PdPt5Sn2 in Pbam, #55 by r²SCAN → energy of formation -0.4 eV per atom
Ti2PdPtSn2 in Pm, #6 by r²SCAN → energy of formation -0.8 eV per atom
TiTaNbW in F-43m, #216 by r²SCAN → energy of formation 0.0 eV per atom
FrV2S4 in Pnnm, #58 by r²SCAN → energy of formation -1.2 eV per atom
TiPd14In in P4/mmm by r²SCAN → energy of formation -0.3 eV per atom
RbAgBrCl in Cmcm by r2SCAN+rVV10 → energy of formation -1.3 eV per atom
Ti2VZnN in P4/mmm by r²SCAN → energy of formation -0.9 eV per atom
K3Y2PaS6 in C2/m, #12 by r2SCAN+rVV10 → energy of formation -2.0 eV per atom
Na2PbNpI8 in P2/m, #10 by r2SCAN+U → energy of formation -1.1 eV per atom
MgPdAgZn in F-43m, #216 by r²SCAN → energy of formation -0.4 eV per atom
Ca3Au9Al2 in Immm, #71 by r²SCAN → energy of formation -0.6 eV per atom
Ra2LuTaO6 in Fm-3m, #225 by r²SCAN → energy of formation -3.4 eV per atom